First-principles data

Task: estimate the MACE-MPA-0 (machine-learned potential) result for NaAgGaBO4 in I-4, #82.
Answer: K0 109 GPa